Simulation summary

TiPtAl₂ in Pmc2₁; PBEsol; a: 4.483 Å; b: 5.501 Å; lattice parameter c: 4.891 Å; mass density: 8.176 g cm⁻³; avg. NN distance r_NN: 2.662 Å
PbCdS₂ in Cm; rev-vdW-DF2; a: 11.76 Å; b: 3.933 Å; lattice parameter c: 4.125 Å; mass density: 6.682 g cm⁻³; avg. NN distance r_NN: 2.688 Å; lattice angle β of the conventional cell: 90.11 degrees
Ta₃Mn₃Sb₂ in Pmm2, under biaxial strain of -1.2% in the (010) plane; PBE; a: 5.015 Å; b: 5.248 Å; lattice parameter c: 4.984 Å; mass density: 12.04 g cm⁻³; avg. NN distance r_NN: 2.582 Å; shortest bond length from Sb to its first coordination sphere: 2.738 Å
Sc₂InGaO₆ in Cm, under uniaxial strain of -0.75% in the [010] direction; PBE; a: 11.47 Å; b: 3.193 Å; lattice parameter c: 6.974 Å; mass density: 5.003 g cm⁻³; avg. NN distance r_NN: 2.005 Å; shortest bond length from In to its first coordination sphere: 2.047 Å
RbVMnO₆ in Imma, under biaxial strain of +0.75% in the (100) plane; LDA; a: 6.691 Å; b: 6.942 Å; lattice parameter c: 9.692 Å; mass density: 4.239 g cm⁻³; avg. NN distance r_NN: 1.929 Å; shortest bond length from Mn to its first coordination sphere: 1.765 Å
B4NPAs2 in Pmm2; PBE+D3(BJ); a: 3.126 Å; b: 6.916 Å; lattice parameter c: 5.461 Å; mass density: 3.349 g cm⁻³; avg. NN distance r_NN: 1.727 Å
K₂GeBr₆ in P4/mnc; r2SCAN; a: 7.200 Å; lattice parameter c: 10.84 Å; mass density: 3.725 g cm⁻³; avg. NN distance r_NN: 2.706 Å; closest interatomic contact involving potassium: 3.443 Å
Sc₃InN₄ in C2/m, C2/m site ordering, fraction of unlike pairs = 42%; PBEsol; a: 10.55 Å; b: 3.202 Å; lattice parameter c: 5.525 Å; mass density: 5.518 g cm⁻³; avg. NN distance r_NN: 2.217 Å
CuPt-ordered InGaSb2 in R3m, -1% biaxial strain in the (0001) plane; PBEsol; a: 4.423 Å; lattice parameter c: 22.06 Å; mass density: 5.705 g cm⁻³; avg. NN distance r_NN: 2.685 Å; shortest bond length from Sb to its first coordination sphere: 2.645 Å; maximum first-shell bond length around antimony: 2.815 Å
GdZrF₇ in P2₁; PBE+U; a: 6.166 Å; b: 5.910 Å; lattice parameter c: 8.414 Å; lattice angle β of the conventional cell: 103.1 degrees
HfTiV₂O₈ in Imm2; LDA; a: 6.424 Å; b: 6.497 Å; lattice parameter c: 5.893 Å; mass density: 6.160 g cm⁻³; avg. NN distance r_NN: 1.880 Å
zinc-blende cadmium selenide, under 8 GPa pressure; PBEsol; a: 5.857 Å; mass density: 6.325 g cm⁻³; avg. NN distance r_NN: 2.536 Å; shortest bond length from Se to its first coordination sphere: 2.536 Å; maximum first-shell bond length around selenium: 2.536 Å; ΔV/V: -10.99 % [expt.: CdSe (sphalerite, F-43m) at ambient pressure: a = 6.084 Å; CdSe (zinc blende, F-43m) at ambient pressure: density = 5.66 g/cm³]
CdHgSTe in P3m1, under uniaxial strain of +2.4% in the [0001] direction; PBEsol; a: 4.323 Å; lattice parameter c: 7.340 Å; mass density: 6.608 g cm⁻³; avg. NN distance r_NN: 2.622 Å; shortest bond length from Te to its first coordination sphere: 2.775 Å; maximum first-shell bond length around tellurium: 2.841 Å
WTi₄C₅ in R3̄m, under uniaxial strain of +3.6% in the [0001] direction; PBE; a: 3.042 Å; lattice parameter c: 39.08 Å; mass density: 6.923 g cm⁻³; avg. NN distance r_NN: 2.176 Å; shortest bond length from Ti to its first coordination sphere: 2.167 Å; maximum first-shell bond length around titanium: 2.205 Å
In7GaTe4Se4 in Pm, +1% uniaxial strain along [100]; r²SCAN+D3(BJ); a: 7.238 Å; b: 4.132 Å; lattice parameter c: 17.27 Å; mass density: 5.464 g cm⁻³; avg. NN distance r_NN: 2.686 Å; shortest bond length from Ga to its first coordination sphere: 2.516 Å
NbWS₂Te₂ in P3m1, under uniaxial strain of -0.5% in the [11̄00] direction; PBE+D3(BJ); a: 3.381 Å; lattice parameter c: 12.91 Å; mass density: 7.720 g cm⁻³; avg. NN distance r_NN: 2.543 Å; shortest bond length from Nb to its first coordination sphere: 2.437 Å; maximum first-shell bond length around niobium: 2.443 Å